First-principles data

PET-MAD-S 1.6 (machine-learned potential) gives a (100)-oriented In1 La2 Ni2 surface (P4/mbm, no. 127) (3.8 Å thick) a surface energy γ of 1.0 J m-2.
PET-OMat-S (machine-learned potential) predicts that a (010)-oriented Ag1 Ba2 Sr1 surface (Pnma, no. 62) (11.1 Å thick) has a surface energy γ of 0.2 J m-2.
HSE gives a neutral Ir vacancy in IrAlO4 (I41md) (48-atom cell, from the pure elements) (remark: doubtful: it includes the strain energy of another functional's geometry) a defect formation energy of 10.0 eV.
HSE gives a (100)-oriented As2 Ga3 In2 Sb3 surface (Imm2, no. 44) (6.5 Å thick) an E_vac − E_VBM of 4.9 eV.
TPSS gives Mg2NbN3 (C2/c) a volume of 12 Å^3/atom.
PBE0 gives the neutral point defect V_H in Ba1 H1 I1 S1 (P6_3mc, no. 186) (cell size N_atoms = 32) a computed E_LUMO − E_HOMO of 2.798 eV and a total spin magnetic moment of the cell of 1 Bohr magnetons.
LDA gives P substituting for Se (site 2 of 3) in La3MnGaSe7 (P63) (1 in 28) (remark: not the ground state) a total spin magnetic moment of the cell of 19 Bohr magnetons and a maximum atom-resolved spin moment of 4.497 Bohr magnetons.
GGA-PBEsol predicts that the point defect Na_Ga in zinc-blende GaSb (F-43m, no. 216) (1 out of 16) has a substitution energy of 1.5 eV.